* Ge3SiO8 (space group Cmmm), +1.5% biaxial strain in the (100) plane, other dimensions held: PBE static dielectric constant ε0 16.4
* SrMgF4 (space group Cmc21), +2% biaxial strain in the (001) plane: PBE (remark: doubtful) harmonic average of the effective mass of holes over crystal directions 7.944 m₀
* Ge1 O6 Ti2 (space group C2, #5): LDA calculated direct band gap 3.842 eV
* Bi2 In1 Sb1 Te6 (space group R3m, #160): rVV10 heat of formation -0.20 eV per atom
* cobalt arsenide (space group Cmc21, #36): vdW-DF2 DOS near EF (about ±0.4 eV) 0.909 states/eV per atom
* Ni2In3 (space group P-3m1), at 16 GPa: r2SCAN DOS near EF (about ±0.2 eV) 0.277 states/eV per atom
* B4 Co1 Fe3 (space group Pm, #6), uniaxially strained by -1.2% along [010]: PBEsol cell length a 3.944 Å, cell parameter along the b axis 2.928 Å, c lattice constant 5.310 Å, mass per unit volume 7.304 g/cc, mean distance to the closest neighbouring atom 1.945 Å, minimum first-shell distance around B 1.787 Å
* Hf1 Ni2 O6 Ti1 (space group R3, #146), (0001)-plane biaxial strain: +0.8%: LDA+U net spin moment 0.40 μB per atom
* Al1 As4 B3 (space group P-43m, #215): rSCAN harmonic average of the effective mass of holes over crystal directions 0.218 m₀
* Hf2ZrS3Se3 (space group P3m1): rev-vdW-DF2 heat of formation -1.54 eV per atom
* LaNiGa2 (space group Cmmm), +1.5% biaxial strain in the (001) plane: MACE-MPA-0 (machine-learned potential) total energy per atom referenced to zero strain 4.473 meV/atom, average of the two in-plane principal stresses (tension taken as positive) 2.305 GPa
* L12 MnZn3 (space group Pm-3m, #221), ferromagnetic order: PBEsol net spin moment 0.65 μB per atom
* C3 Ge3 Sn2 (space group Pm, #6): LDA (remark: doubtful: it relaxed to a cell whose proportions differ from the given one's by over 8%) density of states at the Fermi energy 0.155 states/eV per atom
* ordered Rb0.6Na0.4Br (space group I4/mmm, #139), pressurized to 2 GPa: SevenNet-l3i5 (machine-learned potential) average volume per atom 33.6 Å³/atom
* Al5 Ga1 N3 P3 (space group P3m1, #156): MACE-MPA-0 (machine-learned potential) elastic constant C44 55.22 GPa, ν (Hill average) 0.306, hardness (Vickers, empirical estimate) 7.864 GPa, longitudinal wave speed cL in a polycrystal 7.751 km/s, polycrystalline shear wave velocity 4.100 km/s, elastic Debye temperature θD 551.2 K
* B2 Fe1 Pd1 (space group Amm2, #38): PET-OMat-S (machine-learned potential) (remark: without LO-TO splitting) ω_max(Γ) 722 1/cm